Crystal  Symmetry  System  Method  Calculated band gap [eV]  experimental value
Pb4SSe2Te  R3m  under 6 GPa  DD-r²SCANH  0.57  -
CrB-type TaB  -  +4.5% shear deformation between [100] and [010]  r²SCAN-L  0.00  unstrained TaB (Cmcm): band gap = 0 eV (a metal, no gap)
Zn4InGaO7  P63/mmc  -3.6% biaxial strain in the (11-20) plane  HSE06  2.82  Zn4InGaO7 (amorphous): optical gap = 2.85 eV (298 K, nominal target composition, film Zn content differs, Tauc plot)
AuPS2  Cm  -  DD-RSH-CAM+SOC  1.01  -
MgHg2ZnTe4  R3m  -  HISS  1.26  -
Ba2STe  R3m  -  MS2  1.93  -
Ga8P4As3Sb  P3m1  in the In8P4As3Sb lattice  GGA-PBEsol  0.00  -
CuMg2GaS4  I-4  -  MS2  1.97  -
MgZr3Cu2NiAl2  Amm2  -  HSE06  0.00  -
WNb2  P-1  on the lattice of WMo2  TM  0.00  -
LaMnSi  P4/nmm  -  HSE06  0.00  -
NaLuSb2O6  R3  in the NaLuBi2O6 lattice  GGA-PBEsol  1.48  -
Mg2ZnO3  Immm  -  DD-RSH-CAM  6.43  -
BaSbSi  P-6m2  -  GGA-PBEsol  0.00  -
NiAlP  F-43m  -  MS2  0.00  -
zincblende MgTe  -  biaxially strained by -3% in the (111) plane, cell otherwise fixed  DD-r²SCANH  3.91  unstrained MgTe (zincblende, F-43m): band gap = 3.4 eV (direct, low temperature)